Simulation summary

| crystal | space group | functional | calculated density [g/cm³] | average nearest-neighbor distance [angstrom] | unit cell dimension a [angstrom] | c [angstrom] |
|---|---|---|---|---|---|---|
| As2 Ga4 N1 P1 | I-42m | DFT-r2SCAN | 5.221 | 2.267 | 5.349 | 21.06 |